Computed values

Crystal, Symmetry, Case, experiment, Method, Remark, Result
monoclinic C5 Ta3 Ti2, #12, -1.5% strain applied along the [010] axis, -, DFT (r2SCAN), -, cell parameter a 9.894 Å; b 4.357 Å; lattice parameter c 6.996 Å; D_calc 10.87 g cm⁻³; mean nearest-neighbor separation 2.179 Å; shortest Ta–X distance (X in the first shell) 2.178 Å
SiGe, P63/mmc, -, -, DFT (r2SCAN), -, D_calc 4.702 g cm⁻³; mean nearest-neighbor separation 2.612 Å; cell parameter a 3.765 Å; lattice parameter c 5.795 Å; minimum pair distance r_min around Si sites 2.612 Å
tetragonal Al1 As2 B1, #115, -, -, DFT (LDA), -, calculated bandgap 0.7 eV
trigonal As2 In3 Sb1, #156, -, -, PW91, doubtful: it includes the strain energy of another functional's geometry, formation energy -0.2 eV/atom
rhombohedral Au1 Be1, #166, -, -, DFT (LDA), -, formation energy 0.1 eV/atom
RuNi3Ge2Si2, Pm, -, -, DFT (PBE), -, formation energy -0.4 eV/atom
rhombohedral Ga1 In1 O3, #148, 4 GPa, "Ga1 In1 O3 (β-Ga2O3 type, C2/m) at ambient pressure: band gap = 3.3 eV (approximate)", GW (G₀W₀@PBE), -, "calculated direct gap E_g,dir 3.501 eV"
hexagonal Cu6 Mo1 Nb1, #187, -, -, DFT (r2SCAN), -, cell parameter a 5.378 Å; lattice parameter c 4.143 Å; D_calc 9.122 g cm⁻³; mean nearest-neighbor separation 2.573 Å; shortest Nb–X distance (X in the first shell) 2.636 Å; longest center-to-vertex distance in the Nb coordination polyhedron 2.689 Å
monoclinic Ag6 Au1 In4 Ni1, #8, -, -, PET-OMat-S (machine-learned potential), -, cell volume per atom 19 Å³/atom
MgCdSn2O6, Cm, -2% uniaxial strain along [100], -, DFT (r2SCAN), doubtful, harmonic average of the effective mass of holes over crystal directions 4.692 mₑ
monoclinic ordered Hf₀.₂₅Ti₀.₇₅O₂, #12, -1.5% strain applied along the [010] axis, -, DFT (PBE), -, calculated bandgap 2.0 eV
GaAl3B2As6, Cm, -0.5% biaxial strain in the (001) plane, -, DFT (LDA), -, calculated bandgap 0.3 eV